Computed values

When Al(N(CH3)2)2(Me-amd) adsorbed on Al/Co-terminated CoAl(110) (Me-amd: N,N'-dimethylacetamidinate) is calculated with rev-vdW-DF2, the d_C–C of the adsorbed species is 1.51 Å.